Computed values

[PBEsol] Sb2Se3, neutral selenium-on-antimony antisite defect in a sheet, 35-atom cell: vacuum work function = 4.60 eV
[r2SCAN] tetragonal ZnSiBi2 [I-42d]: cell volume per atom = 30.6 A^3/atom